Calculated properties

Crystal	Space group	System	Theory	Computed direct band gap [eV]	Hole effective mass (harmonic mean over directions) [m_0]	E_strained − E_unstrained [meV atom⁻¹]	Direction-averaged in-plane stress σ_ip (positive for tension) [GPa]
Hf2SnS5Se	P3m1, #156	-3% (0001) biaxial strain	HSE06+D3	2.070	0.294	23.56	-5.535